Simulation summary

When the F⁻ + SiF(OH)⁺ ion-pair channel of gas-phase SiF$_{2}$(OH) under electron impact is calculated with r2SCAN-D4//ωB97X-D3(BJ) (remark: not checked against measurements), the thermochemical threshold energy at 0 K is 11.08 eV.
We ran RPBE//r2SCAN+rVV10 on Si(110), with one H on each top Si atom, after adsorbing 4.8 H per nm² (1.25 nm² cell) (remark: a rebuilt layer, which a real surface needn't reach; r2SCAN+rVV10 missed its lab check on level shifts) and found that its shift of the vacuum level from the unmodified surface (against the potential deep in the slab) is 0.06 eV.